DFT results

PBEsol ΔSCF on r²SCAN geometries run on monoclinic hafnium dioxide in P21/c, monoclinic, interstitial H atom adjacent to an interstitial F atom, charge 0, atom: Hf with 7 O at 2.05 to 2.35 Å and 1 F at 2.31 Å, 2.3 Å from the defect (remark: such values missed their lab check, which had only other elements; the frozen core may make Hf's shifts 10 to 20% too large) finished: ΔBE(Hf 4f) vs. defect-free bulk = 0.30 eV